Simulation summary

Within optB86b-vdW, a bilayer of SnSSe (S-Sn-Se from the bottom) on SnSe2 in AbC CbA stacking (sites lettered from the bottom, anions in capitals, strained to a common lattice) (remark: not checked against measurements) is found to have a potential step (top vacuum minus bottom vacuum) of 349.3 mV.